Computed values

Compound & Symmetry & Case & Theory & Remark & Result \\
\hline
ScZn2Ga2 & I4/mmm & - & r2SCAN meta-GGA & - & density of states within about 0.2 eV of the Fermi level 0.212 states/eV per atom \\
YFeGe2 & R-3m & - & HSE06 hybrid DFT & not the ground state & density of states within about 0.2 eV of the Fermi level 0.315 states/eV per atom; spin polarisation near the Fermi level -28.16 %; largest spin moment on one atom 2.297 μB \\
Ti3Mo2 & R-3m & (0001) slab, 4.6 Å film & r2SCAN meta-GGA & - & density of states within about 0.2 eV of the Fermi level 1.472 states/eV per atom \\
WRhPt & I4mm & (110) slab, 5.8 Å film & vdW-DF2 & - & density of states within about 0.2 eV of the Fermi level 0.995 states/eV per atom \\
MnCoAlB2 & Amm2 & (010) surface, 8.7 Å film & HSEsol & - & density of states within about 0.2 eV of the Fermi level 0.261 states/eV per atom \\
LaSnSe & I4/mmm & (100) slab, 4.2 Å film & HSE06 hybrid DFT & - & density of states within about 0.2 eV of the Fermi level 0.497 states/eV per atom \\
ScRh2Si & I4/mmm & (100) slab, 8.2 Å film & r2SCAN meta-GGA & - & density of states within about 0.2 eV of the Fermi level 0.417 states/eV per atom \\
rutile VO2 & - & (001) slab, 7.0 Å film & GGA-PBEsol & - & density of states within about 0.2 eV of the Fermi level 0.477 states/eV per atom; spin polarisation near the Fermi level 79.71 %; largest spin moment on one atom 0.679 μB \\
PdAuSnSb & - & (11-20) film, about 8 Å thick, with Pb for the outermost Sn & HSE06 hybrid DFT & - & density of states within about 0.2 eV of the Fermi level 0.348 states/eV per atom \\
LaFeSi3 & I4mm & (100) surface, 8.3 Å film & r2SCAN meta-GGA & - & density of states within about 0.2 eV of the Fermi level 0.589 states/eV per atom \\
FeAuSb4 & P21/c & (001) surface, 12.9 Å film & r2SCAN meta-GGA & - & density of states within about 0.2 eV of the Fermi level 0.396 states/eV per atom \\
Ge4C & C2/m & - & GGA-PBEsol & - & density of states within about 0.2 eV of the Fermi level 0.073 states/eV per atom; shear modulus (Hill average) 65.48 GPa; Young's modulus (Hill average) 158.9 GPa; Poisson's ratio (Hill average) 0.213; Vickers hardness (empirical estimate) 9.888 GPa; longitudinal speed of sound in a polycrystal 5.663 km/s \\